First-principles data

Formula, Symmetry, Theory, Formation enthalpy [eV atom⁻¹]
AuIF6, Fm-3m, vdW-DF3-opt2, -1.24